Calculated properties

## AgTlTe (P4/nmm)
WC results
remark: doubtful: it includes the strain energy of another functional's geometry
ΔE (vs. Pnma phase): 4.78 meV/atom

## fluorite-type stannic oxide
r2SCAN+D3(BJ)-ATM results
ΔE (vs. Pnma phase): 104.5 meV/atom

## CaH2 (Fm-3m)
SCAN+rVV10 results
ΔE (vs. Pnma phase): 31.93 meV/atom